Compound, System, Method, Remark, Result
a 5-atom Fe cluster on bare NiAl(110), unreacted with the surface, r2SCAN+rVV10, this method missed its lab check, energy of the heaped or upright form relative to the flat-lying form 0.23 eV
amorphous In-Ga-Zn oxide (In:Ga:Zn = 1:2:1), "O atom (bonded to 3 Ga and 1 Zn; 2.91 Å from the defect) at an O vacancy with one H 3.9 Å away (charge -1; as H on metal; the missing O was bonded to 1 In and 2 Ga; the metals nearest to the vacant site are In at 1.4 Å, Ga at 1.7 Å, Zn at 2.2 Å, Ga at 2.8 Å and Zn at 3.6 Å)", LAK on r2SCAN geometries, "such values missed their lab check; a learned potential made the glass; metals trap two of the electrons, and in HSE06 such forms are almost never as stable as charge +1", ¹⁷O QCC (C_Q) 2.24 MHz